Formula, Space group, System, Method, Remark, Result
ZrPt4S5Se5, Cm, "Bi substituting for Se (site 2 of 5), 20% Bi", optB88-vdW, -, calculated gap between filled and empty levels 0.000 eV
stannite Cu2HgSiTe4, I-42m, "S substituting for Te, 1 in 16", WC, -, calculated gap between filled and empty levels 0.106 eV
Cd7ZnSe5Te3, P3m1, "neutral Te vacancy (site 3 of 3), 48-atom cell", DFT-LDA, -, calculated gap between filled and empty levels 0.129 eV
W2MoVTe8, "P3m1, no. 156", "neutral antisite vanadium on the W sublattice (site 1 of 2), supercell of 36 atoms", HSE, "doubtful: the moment doesn't fit the electron count, so bands are partly filled on this k-mesh", calculated gap between filled and empty levels 0.000 eV; net spin moment of the cell 3.5 μB; largest spin moment on one atom 1.460 μB